Simulation summary

## clean α-Al2O3(0001), reaction Al* + B(CH3)3(g) → [1 B in Al's place]* + Al(CH3)3(g) at a top Al atom (originally bonded to 3 O), 1.37 nm^2 surface supercell
r2SCAN+rVV10 results
remark: not checked against measurements
calculated reaction energy of the conversion reaction: 0.93 eV